Computed values

formula & space group & case & theory & remark & isotropic hyperfine coupling constant of ¹⁷⁷Hf [MHz] & dipolar ¹⁷⁷Hf hyperfine coupling constant T (A∥ = a$_{iso}$ + 2T) [MHz] \\
\hline
monoclinic hafnia & P2$_1$/c & oxygen–titanium complex ($\mathrm{O_{i}}$–$\mathrm{Ti_{Hf}}$), charge -1, spin 1/2, about C1 symmetry, nucleus: Hf with 7 O at 2.05 to 2.25 Å, 3.16 Å from the atom with the most spin & r2SCAN on HSE06 geometries & this charge is never the stable one; the isotropic part lacks core polarization & -11.1 & -0.39 \\
HZO (HfZrO$_4$) & Pc & chromium at the hafnium position, polar orthorhombic phase, Hf and Zr in alternate (001) planes, charge -2, spin 2, about C1 symmetry, nucleus: Hf with 7 O at 2.04 to 2.29 Å, 3.69 Å from the atom with the most spin & DD-PBE0 on HSE06 geometries & hardly checked against measurements for such a metal; the isotropic part lacks core polarization & 0.89 & 0.08 \\